Computed values

compound & system & functional & remark & result \\
\hline
hydroxylated α-cristobalite SiO2(101) (4.9 OH/nm², single silanols) & etch step (*O)TiF3 + HF(g) → *OH + TiF4(g) (HF breaking the last Ti-O back bond; once the site has reacted with 2 HF; Ti in place of the reacting Si atom; the site also has a dative bond to *OH), computational cell spanning 1.63 nm² in the surface plane & r2SCAN+rVV10 & - & vacuum-referenced highest occupied eigenvalue of the slab prior to the step -8.22 eV; E_LUMO − E_vac of the slab before reaction -3.83 eV; outward dipole moment of the cell at the TS relative to the unreacted surface -0.16 e Å \\
bare β-Si3N4(0001) & etch step CHF3(g) → CHF (on 1 N) + 2 F (each on 1 Si), with the surface's Si-N parted (CHF3 breaking its C-F bond), 1.50 nm² cell & r2SCAN+rVV10 & the surface is metastable, as it has a lower form & vacuum-referenced highest occupied eigenvalue of the slab prior to the step -6.21 eV; E_LUMO − E_vac of the slab before reaction -3.33 eV; outward dipole moment of the cell at the TS relative to the unreacted surface 0.53 e Å; charge q on the reacting Si at the TS geometry by Hirshfeld partitioning 0.45 e \\
originally adsorbate-free Si(100) with buckled dimer rows in p(2×2) order, with 10.2 Br nm⁻² added by adsorption & simulation cell with a 1.18 nm² cross-section parallel to the surface & r2SCAN+rVV10 & a rebuilt layer, which a real surface needn't reach; this method missed its lab check on level shifts & Ev of the slab relative to E_vac -6.16 eV; lowest empty electronic level of the slab, measured from vacuum -4.57 eV \\
amorphous Al2O3 with 7.2 OH/nm² & full inhibitor layer of ethanethiol (bound by EtSH + OH* → C2H5S* + H2O), 1.11 nm² slab cell, inhibitor loading 4.5 molecules/nm² & r2SCAN+rVV10 & one patch of a glass that a learned potential made; the full layer is unfavourable at 200 °C and 100 Pa; the slab has a lower form & slab highest occupied molecular orbital (HOMO) energy, E − E_vac -5.41 eV; energy of the slab's lowest empty electronic level with the vacuum level at zero -2.35 eV \\